Computed values

r²SCAN+rVV10 gives an isolated Al adatom on Al(111) with in-surface Pd at a concentration of 1/4 ML (remark: the added element's arrangement is assumed) a distance to the nearest Al atom (at the easiest hop's saddle) of 2.58 Å, a height above the clean surface's outermost atom (at the easiest hop's saddle) of 2.04 Å and a magnitude of its Hirshfeld spin moment (at the easiest hop's saddle) of 0.00 μB.